PbTi2SnS6 in No. 123 by SevenNet-l3i5 (machine-learned potential) => formation energy per atom -0.75 eV atom⁻¹
Sr2ZrTiO6 in No. 25 by PBE => calculated minimum direct band gap 2.853 eV
WSiO4 in No. 216, at 1.5 GPa by PBE => density of states N(E) averaged over approximately EF ± 0.2 eV 0.840 states/eV per atom
KYCrO3 in No. 44 by MACE-MPA-0 (machine-learned potential) (remark: not the ground state) => atomic volume 14.5 A^3/atom